Simulation summary

r2SCAN+rVV10 predicts that the neutral point defect Cr_Ti (site 1 of 2) in monoclinic AgCrTiS4 (P2, no. 3) (supercell of 28 atoms) (remark: doubtful: the moment doesn't fit the electron count, so bands are partly filled on this k-mesh) has a total magnetic moment per cell of 14.16 μB and a highest spin moment of any atom of 2.834 μB.